Calculated properties

## Ra2AsI (space group R-3m), -3% uniaxial strain along [11-20]
PBEsol results
lowest optical phonon at the zone centre (negative if imaginary): 49.90 cm⁻¹

## cubic TlLi3 (space group Fm-3m, cubic), at p = 1.5 GPa
SOGGA results
lowest optical phonon at the zone centre (negative if imaginary): 209.2 cm⁻¹

## FePtRhGe (space group F-43m)
LDA results
lowest optical phonon at the zone centre (negative if imaginary): -29.67 cm⁻¹

## rhombohedral ZnHf2N (space group R-3m, rhombohedral), biaxially strained by -2.4% in the (0001) plane
r2SCAN results
lowest optical phonon at the zone centre (negative if imaginary): 112.6 cm⁻¹

## RbK4CuO2Te (space group P4/mmm), on the lattice of RbK4CuO2Se
r2SCAN results
lowest optical phonon at the zone centre (negative if imaginary): 67.90 cm⁻¹
mean electronic relative permittivity: 3.258
long-wavelength refractive index (mean over directions): 1.805

## NiCu2 (space group P-3m1), +2.25% uniaxial strain along [11-20]
LDA results
lowest optical phonon at the zone centre (negative if imaginary): 108.6 cm⁻¹

## Ag2Al2SeS3 (space group C2)
PBEsol results
lowest optical phonon at the zone centre (negative if imaginary): 26.61 cm⁻¹

## BaSr4N2S2 (space group C2/m)
r²SCAN+D3(BJ) results
lowest optical phonon at the zone centre (negative if imaginary): 44.28 cm⁻¹

## tetragonal Al2GaN3 (space group I-4m2, tetragonal), biaxially strained by -1% in the (001) plane
PBEsol results
lowest optical phonon at the zone centre (negative if imaginary): 208.0 cm⁻¹
mean lattice thermal conductivity at 300 K: 127.0 W/(m K)
lattice thermal conductivity across the c axis at 300 K: 151.7 W/(m K)
mean lattice thermal conductivity at 300 K with a single isotope of each element: 133.2 W/(m K)

## tetragonal Li2RbCsSe2 (space group P4mm, tetragonal)
PBEsol results
lowest optical phonon at the zone centre (negative if imaginary): 60.55 cm⁻¹
mean electronic relative permittivity: 4.399
long-wavelength refractive index (mean over directions): 2.097
birefringence (extraordinary less ordinary index): -0.065

## BaPtCd3 (space group I4mm), on the lattice of BaPtIn3
PBEsol results
lowest optical phonon at the zone centre (negative if imaginary): 34.96 cm⁻¹

## rhombohedral SnGeSi8 (space group R3m, rhombohedral)
PET-MAD-S 1.6 (machine-learned potential) results
lowest optical phonon at the zone centre (negative if imaginary): 51.73 cm⁻¹
mean lattice thermal conductivity at 300 K: 45.30 W/(m K)
lattice thermal conductivity across the c axis at 300 K: 58.05 W/(m K)
lattice thermal conductivity along the c axis at 300 K: 19.78 W/(m K)
mean lattice thermal conductivity at 300 K with a single isotope of each element: 50.75 W/(m K)